crystal, system, method, remark, initial-state contribution to the O 1s binding energy shift from the average over O atoms in the defect-free film [eV], initial-state ΔBE(O 1s) vs. the same atom without the defect [eV]
amorphous InGaZnO4, "O atom (bonded to 1 In, 1 Ga and 2 Zn; 3.50 Å from the defect) at an O vacancy (charge +2; the missing O was bonded to 2 In, 1 Ga and 1 Zn; nearest metals Ga at 2.1 Å, In at 2.4 Å, Zn at 2.6 Å, In at 2.8 Å and Zn at 3.2 Å)", r2SCAN meta-GGA, "not checked against measurements; a learned potential made the glass; includes a lasting rearrangement of the glass; without the cell's charged background, about 0.2 eV higher per unit of positive charge; with the core hole its sign may differ", 0.08, 0.16